Calculated properties

formula	symmetry	system	method	result
Hf$_{2}$CN	Pm, No. 6	+1.2% shear strain between [001] and [100]	r2SCAN meta-GGA	average nearest-neighbor distance ⟨d$_{NN}$⟩ 2.259 Å; minimum distance from C to its nearest neighbors 2.241 Å; largest C–ligand distance in the first coordination shell 2.329 Å
TiO$_{2}$	Pnma, No. 62	+0.75% shear strain between [100] and [001]	GGA-PBEsol	average nearest-neighbor distance ⟨d$_{NN}$⟩ 1.824 Å; minimum distance from O to its nearest neighbors 1.769 Å; largest O–ligand distance in the first coordination shell 1.976 Å
ordered W$_{0.75}$Mo$_{0.25}$O$_{3}$	P4/mmm, No. 123	-3% uniaxial strain along [100], other dimensions held	GGA-PBEsol	average nearest-neighbor distance ⟨d$_{NN}$⟩ 1.871 Å; minimum distance from Mo to its nearest neighbors 1.835 Å; largest Mo–ligand distance in the first coordination shell 1.902 Å
ordered Mg$_{0.5}$Zn$_{0.5}$O	Cm, No. 8	+2.4% uniaxial strain along [010], other dimensions held	r2SCAN meta-GGA	average nearest-neighbor distance ⟨d$_{NN}$⟩ 1.980 Å; minimum distance from Zn to its nearest neighbors 1.988 Å; largest Zn–ligand distance in the first coordination shell 2.006 Å
MoSn2	P6222	on the lattice of MoPb2	DFT-LDA	average nearest-neighbor distance ⟨d$_{NN}$⟩ 2.931 Å; average distance from the Sn site to its 14 nearest neighbors 3.230 Å
CaRuN$_{2}$	R3m, No. 160	on the lattice of PbRuN2	rev-vdW-DF2	average nearest-neighbor distance ⟨d$_{NN}$⟩ 1.989 Å; average distance from the Ca site to its 3 nearest neighbors 2.200 Å
Ba2SnTiO6	P4/mmm	+1.6% biaxial strain in the (001) plane, other dimensions held	GGA-PBE	average nearest-neighbor distance ⟨d$_{NN}$⟩ 2.218 Å; minimum distance from Sn to its nearest neighbors 2.063 Å; largest Sn–ligand distance in the first coordination shell 2.143 Å
TiVTe$_{4}$	-	nanosheet	GGA-PBEsol	average nearest-neighbor distance ⟨d$_{NN}$⟩ 2.701 Å; thickness excluding van der Waals radii 3.533 Å; lattice parameter along the a axis 3.601 Å; lattice constant b 6.189 Å; average distance from the Te site to its 3 nearest neighbors 2.711 Å